Calculated properties

formula; system; functional; remark; mean Born charge of magnesium [e]; mean Born charge of hafnium [e]; mean Born charge of oxygen [e]
tetragonal (P42/nmc) HfO2 with Mg on 3.12% of the cation sites and compensating vacancies on 1.56% of the O sites; clamped to the polar phase's (001) plane at -1% biaxial strain, in its own lowest orientation, one quasi-random Hf31MgO63 cell; r2SCAN+rVV10; the tetragonal cell is distorted, and is tetragonal only on average; 2.27; 5.18; -2.59